DFT results

With ωB97M-V//ωB97X-D3(BJ), we obtain for the gas-phase ion-pair formation e⁻ + SiCl3(NSi2H6) → SiCl2(NSi2H6)⁺ + Cl⁻ + e⁻ (remark: not checked against measurements) a thermochemical threshold energy at 0 K of 8.05 eV. With r2SCAN-D4//ωB97X-D3(BJ), we obtain for the gas-phase dissociative electron attachment e⁻ + AsH2(NHMe) → AsH2⁻ + NHMe (remark: not checked against measurements) a thermochemical threshold energy at 0 K of 1.12 eV. Calculations on an O atom (bonded to 4 Ga; 2.65 Å from the defect) at interstitial H (charge -1; as H on metal; nearest metals Ga at 1.5 Å, Ga at 2.7 Å, Ga at 2.9 Å, Ga at 3.1 Å and Ga at 3.4 Å) in glassy Ga₂O₃ with r2SCAN (remark: such values missed their lab check; a learned potential made the glass; usually not the lowest form at this charge) yield a quadrupole coupling C_Q of ¹⁷O of 1.61 MHz and a field-gradient asymmetry η of 0.57. Calculations on an isolated slab with 4 metal-atom layers built from bulk ferroelectric Pca21 ZrO₂ in the (001) orientation (polar along c, added OH⁻/H⁺ ion pairs at 1 per 27 Å² cell, anion on the positive face and cation on the negative) with one-shot HSE06 on r2SCAN+rVV10 orbitals and geometries (remark: this method missed its lab check; sensitive to the arrangement of H; the k-mesh can miss a band edge) yield an ionisation energy (from the bulk band edge, polarization's positive face) of 7.63 eV and an ionisation energy (from the bulk band edge, polarization's negative face) of 7.69 eV. With a collision-limit estimate on PBE0-D3(BJ), we obtain for the gas-phase reaction WF4(OH)2 → WF4(OH) + OH (remark: not checked against measurements) a log10 of an upper bound on the high-pressure rate constant in s⁻¹ (200 °C) of -22.0, a log10 of an upper bound on the high-pressure rate constant in s⁻¹ (300 °C) of -15.0 and a log10 of an upper bound on the high-pressure rate constant in s⁻¹ (400 °C) of -10.2. With ωB97M-V//ωB97X-D3(BJ), we obtain for the gas-phase dissociative ionization e⁻ + RuMe(CO)2 → Ru(CO)2⁺ + CH3 + 2 e⁻ (remark: not checked against measurements) a thermochemical threshold energy at 0 K of 9.51 eV. Calculations on an O atom (bonded to 3 Ga; 2.83 Å from the defect) at interstitial H (charge -1; as a hydroxyl; nearest metals Zn at 2.4 Å, Ga at 2.4 Å, Ga at 2.9 Å, Ga at 3.1 Å and Ga at 3.6 Å) in Ga-Zn-O in the amorphous phase (Ga:Zn at. ratio 5:1) with r2SCAN (remark: not checked against measurements; a learned potential made the glass; metals trap two of the electrons, and in HSE06 such forms are almost never as stable as charge +1; includes a lasting rearrangement of the glass; without the cell's charged background, about 0.2 eV higher per unit of positive charge; with the core hole its sign may differ) yield an initial-state O 1s binding-energy shift (relative to its element's mean in the defect-free film) of -0.04 eV and an initial-state O 1s binding-energy shift (relative to the same atom without the defect) of 0.00 eV. Calculations on the (110) face of Rh₂Si [Pnma, No. 62] (outer planes as cut: Rh/Si/Si/Rh at depths of 0.0/0.2/0.4/0.6 Å, axes: 5.5 × 3.9 × 7.4 Å) with rev-vdW-DF2 (remark: not checked against measurements) yield a work function of 4.8 eV. With B2GP-PLYP-D3(BJ)//ωB97X-D3(BJ), we obtain for the gas-phase dissociative electron attachment e⁻ + Hf(NHMe)4 → Hf(NHMe)3⁻ + NHMe (remark: not checked against measurements) a thermochemical threshold energy at 0 K of 4.07 eV. Calculations on B-doped InAs (F-43m, 5.6×10²⁰ cm⁻³, 3.12% of In sites substituted) (periodic impurity array (q = 0), undoped r2SCAN+rVV10 latt. params., w/o SOC) with LAK on r2SCAN geometries (remark: not checked against measurements) yield a number of free carriers per dopant in the host's bands of 0.00. Calculations on PH₃* on the Mo/N-terminated β-Mo₂N(001) surface with RPBE//rev-vdW-DF2 (remark: the same calculation in rev-vdW-DF2 missed its lab check) yield an adsorption energy (negative if bound) of -0.69 eV. With ωB97M-V/SMD//B3LYP-D4, we obtain for the transition state in the aqueous oxidation of the Ge-Ge bond of GeH2(GeH3)-GeH3 (a cluster model of germanium) by H2O2 with HF (3 further explicit waters, etchant at 1 mol/L, its parts already together, one-step oxidation; at this point: 2 Ge-O bonds form, Ge-Ge breaks, O-O breaks and H transfer) (remark: probably too high, as this functional overestimates saddles with a long O-O bond) a Ge-Ge Wiberg bond order (bond to the leaving group) of 0.71, an intrinsic atomic orbital charge on the central Ge of 0.21 e, an intrinsic atomic orbital charge on the leaving Ge of 0.40 e and a Ge-O Wiberg bond order (forming bond) of 0.19.